DFT-r2SCAN gives rhombohedral cesium potassium gold antimonide Cs3K2AuSb2 (space group R-3m, rhombohedral) (-1.2% isotropic strain within the (0001) plane) a unit cell dimension a of 6.175 Å, a c of 29.45 Å, a ρ of 4.699 g/cm³, a mean nearest-neighbour distance of 3.313 Å, a shortest K–neighbor distance in the first coordination shell of 3.645 Å and a maximum distance from K to its first-shell neighbors of 3.837 Å.
When Te (hexagonal-rhombohedral, metallic, P3121) at ambient pressure is measured, the density is 6.24 g/cm³. DFT-PBEsol predicts that cubic Te (space group Pm-3m, cubic) (under 1.5 GPa pressure) has a unit cell dimension a of 3.127 Å, a ρ of 6.927 g/cm³, a mean nearest-neighbour distance of 3.127 Å, a shortest Te–neighbor distance in the first coordination shell of 3.127 Å, a maximum distance from Te to its first-shell neighbors of 3.127 Å and a volumetric change of -2.358 %.
DFT-r2SCAN predicts that tetragonal GaAl2PAs2 (space group I-4m2, tetragonal) (+1% [001] uniaxial strain) has a unit cell dimension a of 3.955 Å, a c of 16.94 Å, a ρ of 3.816 g/cm³, a mean nearest-neighbour distance of 2.421 Å, a shortest P–neighbor distance in the first coordination shell of 2.395 Å and a maximum distance from P to its first-shell neighbors of 2.395 Å.
DFT-r2SCAN predicts that Ba2CoGa (space group R3m) (+0.5% uniaxial strain along [11-20]) has a unit cell dimension a of 4.283 Å, a c of 26.79 Å, a ρ of 4.699 g/cm³, a mean nearest-neighbour distance of 2.884 Å, a shortest Co–neighbor distance in the first coordination shell of 2.472 Å and a maximum distance from Co to its first-shell neighbors of 2.481 Å.
As measured, Ta2GaC (P63/mmc) has a = 3.1, c = 13.57 Å (MAX phase) and a density of 13.05 g/cm³ (theoretical density from lattice parameters). DFT-r2SCAN predicts that MAX-phase Ta2GaC has a unit cell dimension a of 3.105 Å, a c of 13.57 Å, a ρ of 13.01 g/cm³ and a mean nearest-neighbour distance of 2.334 Å.
DFT-r2SCAN gives tetragonal cesium thallium vanadium selenide Cs2TlVSe4 (space group I-42m, tetragonal) (under 2 GPa pressure) a unit cell dimension a of 8.309 Å, a c of 7.586 Å, a ρ of 5.308 g/cm³, a mean nearest-neighbour distance of 2.662 Å, a shortest Tl–neighbor distance in the first coordination shell of 3.002 Å and a maximum distance from Tl to its first-shell neighbors of 3.002 Å.
DFT-r2SCAN predicts that rhombohedral magnesium hafnium nitride MgHfN2 (space group R-3m, rhombohedral) (-1% [0001] uniaxial strain) has a unit cell dimension a of 3.177 Å, a c of 15.15 Å, a ρ of 8.682 g/cm³, a mean nearest-neighbour distance of 2.209 Å, a shortest Hf–neighbor distance in the first coordination shell of 2.191 Å and a maximum distance from Hf to its first-shell neighbors of 2.191 Å.
DFT-r2SCAN gives WH (space group P63/mmc) a unit cell dimension a of 2.924 Å, a c of 4.742 Å, a ρ of 17.48 g/cm³, a mean nearest-neighbour distance of 2.063 Å and a mean W–neighbor distance (6 nearest neighbors) of 2.063 Å.